{"compound": "Sc2TaNbO8", "space_group": "Immm", "method": "PBEsol", "average high-frequency dielectric constant": 5.590, "direction-averaged n(0)": 2.364}
{"compound": "rutile SnO2", "space_group": "P42/mnm", "system": "(001) surface, 8.0 Å film", "method": "PET-OMat-S (machine-learned potential)", "surface formation energy [J m⁻²]": 1.85}
{"compound": "Ba2TiNbS6", "space_group": "P-3m1", "method": "LAK", "remark": "doubtful: it includes the strain energy of another functional's geometry", "energy of mixing ΔE_mix (reference states: BaTiS3 and BaNbS3, both in space group P63/mmc) [meV per atom]": -17.65}
{"compound": "WMoTe4", "system": "sheet", "method": "PBE", "WF [eV]": 4.47}
{"compound": "InGa3Se4", "space_group": "Cm", "method": "rev-vdW-DF2", "enthalpy of formation [eV/atom]": -0.53}
{"compound": "Sc3NSe3", "space_group": "P-62m", "method": "PBEsol", "density of states N(E) averaged over approximately EF ± 0.4 eV [states/eV per atom]": 0.106}
{"compound": "NiH", "system": "(001)-cut slab, about 7 Å thick, with vanadium in place of the outermost nickel", "method": "PBE", "WF [eV]": 4.12}
{"compound": "Mg4Ti2SiGeO12", "space_group": "R3", "method": "SevenNet-l3i5+D3(BJ) (machine-learned potential)", "GH [GPa]": 88.10, "E_Hill [GPa]": 227.4, "elastic constant C11 [GPa]": 342.5, "elastic constant C12 [GPa]": 154.9, "elastic constant C13 [GPa]": 95.42, "elastic constant C33 [GPa]": 276.0}
{"compound": "VMo3N4", "space_group": "P-3m1", "system": "Ti substituting for V, 1 in 4", "method": "PBEsol", "a [Å]": 2.816, "unit-cell parameter c [Å]": 11.09, "average nearest-neighbor distance at the 6-coordinate dopant site [Å]": 2.116, "change in cell volume per atom [%]": 0.574}
{"compound": "body-centered cubic Rb", "system": "K substituting for Rb, 1 in 32", "method": "PBE", "substitutional energy [eV]": 0.02}
{"compound": "(110) MgCO3 surface", "space_group": "Pnma", "system": "9.4 Å slab", "method": "PBE", "electron affinity [eV]": 2.74}
{"compound": "AgTcO4", "space_group": "I41/a", "method": "SevenNet-0 (machine-learned potential)", "enthalpy of formation [eV/atom]": -1.10}
{"compound": "(10-10) hcp Al surface", "system": "9.8 Å slab", "method": "PBE", "WF [eV]": 3.78, "experiment": "Al (Fm-3m): work function 4.24 eV (298 K, contact potential difference)"}
{"compound": "tetragonal BiOBr", "space_group": "P4/nmm", "system": "V(Bi)^{0} defect, 24-atom supercell", "method": "HSEsol", "computed maximum bandgap in the neighbourhood of the Fermi energy [eV]": 2.696, "computed electronic gap between occupied and empty levels [eV]": 0.000, "maximum spin magnetic moment on a single atom [μB]": 0.305, "experiment": "undoped BiOBr (PbFCl type, P4/nmm): band gap 2.64 eV"}
{"compound": "ScSb3SeTe5", "space_group": "Cm", "method": "PBE+D3(BJ)", "a [Å]": 14.40, "b [Å]": 4.095, "unit-cell parameter c [Å]": 9.934, "calculated density [g/cm3]": 6.417, "mean NN distance [Å]": 2.864, "β (conventional cell) [degrees]": 94.95}
{"compound": "(11-20) AlBN2 surface", "space_group": "R3m", "system": "8.5 Å slab", "method": "HSE06@PBE", "electron affinity [eV]": 2.17}
{"compound": "anatase TiO2", "space_group": "I41/amd", "system": "(110) surface, 6.6 Å film", "method": "PBEsol+U", "computed electronic band gap [eV]": 2.45, "experiment": "bulk TiO2 (anatase, I41/amd): band gap 3.2 eV (bulk value)"}
{"compound": "TiVMo2S8", "space_group": "P-1", "method": "vdW-DF", "total magnetic moment per atom [μB per atom]": 0.10}
{"compound": "NaZnSb", "space_group": "P4/nmm", "system": "(100) surface, 4.5 Å film", "method": "PBE", "surface formation energy [J m⁻²]": 0.33}
{"compound": "PtAu", "space_group": "R-3m", "method": "MACE-MPA-0 (machine-learned potential)", "volume [Å³ per atom]": 16.7}
{"compound": "In3GaSe4", "space_group": "Pm", "system": "nanosheet, number of layers: 2", "method": "optB88-vdW", "remark": "doubtful", "E_vac − E_VBM [eV]": 5.83}
{"compound": "Sc3InGa2N6", "space_group": "P3m1", "system": "S(N) defect (site 5 of 6), sublattice concentration 1/24", "method": "MACE-MPA-0 (machine-learned potential)", "substitutional energy [eV]": 1.40}
{"compound": "(100) In4AlP5 surface", "space_group": "Imm2", "system": "6.2 Å slab", "method": "PET-OMAD-S (machine-learned potential)", "surface formation energy [J m⁻²]": 0.78}
{"compound": "(010) Ti2SiGe surface", "space_group": "P-6m2", "system": "3.5 Å slab", "method": "PBE", "remark": "doubtful", "density of states N(E) averaged over approximately EF ± 0.2 eV [states/eV per atom]": 0.439}